Calculated properties

Within DFT-PBEsol, BaSrHfNbO6 (F-43m) is found to have a formation energy of -3.2 eV per atom. Li2SnN2 (P-3m1) was studied in r2SCAN+rVV10, where its theoretical band gap equals 2.6 eV. Mg₂AsBr (No. 166) (biaxial ε_∥ = +1%, (101̄0) plane) was studied in DFT (LDA), where its energy relative to the unstrained cell equals 1.436 meV/atom and its mean in-plane stress, positive in tension equals 1.020 GPa. Within DFT-PBEsol, Hf3VAlSi3 (Pm) (+3.6% uniaxial strain along [010], other dimensions held) is found to have a mean distance to the nearest neighbour of 2.580 Å, a shortest distance from V to its first shell of neighbours of 2.588 Å and a longest distance from V to its first shell of neighbours of 2.780 Å. Bi2SeTe2 (R3m) was studied in PBE+D3(BJ), where its volume equals 32 Å³ per atom. Mg₂Cd₂HgSe₅ (No. 156) was studied in DFT-PBE, where its lattice constant a equals 4.350 Å, its lattice constant c equals 35.23 Å, its density equals 4.999 g/cm³, its mean distance to the nearest neighbour equals 2.643 Å, its shortest distance from Se to its first shell of neighbours equals 2.596 Å and its longest distance from Se to its first shell of neighbours equals 2.714 Å. Within DFT-PBEsol, SrAl₂Si₂ (No. 164) is found to have a density of states within about 0.2 eV of the Fermi level of 0.151 states/eV per atom. Within Stillinger-Weber (force field), Cd3ZnTe2Se2 (Amm2) (-3.6% uniaxial strain along [001]) is found to have a volume of 29 Å³ per atom. Within MACE-MPA-0 (machine-learned potential), SnSiC2 (P3m1) (-2.25% biaxial strain in the (0001) plane, other dimensions held) (remark: without LO-TO splitting) is found to have a highest zone-center phonon of 743 cm⁻¹. NbPtTe₄ (No. 10) (at 4.5 GPa) was studied in DFT (LDA), where its theoretical band gap equals 0.0 eV. RhCu₃ (No. 67) was studied in DFT-PBEsol, where its density equals 9.968 g/cm³, its mean distance to the nearest neighbour equals 2.473 Å, its lattice constant a equals 2.652 Å, its lattice constant b equals 4.338 Å, its lattice constant c equals 17.00 Å and its mean distance from the Rh site to its 14 nearest neighbours equals 2.743 Å. Within r2SCAN+D4, MgHgTe2 (P3m1) is found to have an elastic constant C33 of 66.90 GPa, an elastic constant C44 of 10.85 GPa, a Poisson's ratio (Hill average) of 0.353, a longitudinal speed of sound in a polycrystal of 3.140 km/s, a transverse speed of sound in a polycrystal of 1.497 km/s and an elastic Debye temperature of 154.4 K. Within optB86b-vdW, Ni₄GeSi (No. 166) is found to have a formation energy of -0.3 eV per atom. Ti₃VS₅Se₃ (No. 156) (lattice fixed to that of Mo₃VS₅Se₃) was studied in optB86b-vdW, where its magnetic moment equals 0.1 μB per atom. Within DFT-r2SCAN, FeCo₂ (No. 187) (biaxial ε_∥ = +2.4%, (0001) plane) is found to have a magnetic moment of 2.0 μB per atom. MnFe₆Co (No. 123) was studied in DFT-PBE, where its bulk modulus equals 194 GPa.